Computed values

Q: What does r2SCAN+rVV10 give for a surface Ag atom (bonded to 9 Ag, and to C of the adsorbate; 0.1 Å above the adsorbate-free surface's top heavy atom) beside the adsorbed product of the step ZnEt2 → ZnEt* + Et* on bare Ag(111) (coverage 0.87 per nm²) (remark: the product may have lower forms)?
A: The shortest Ag–Ag bond length is 2.87 Å, the maximum Ag–Ag bond length is 2.97 Å and the d(Ag–C_ads) is 2.21 Å.